[r2SCAN+rVV10] a single Au adatom on Ir(111) under 1.5% of biaxial compression (remark: this method missed its lab check on metal adatoms): adatom binding energy relative to the free atom (negative = bound) = -3.398 eV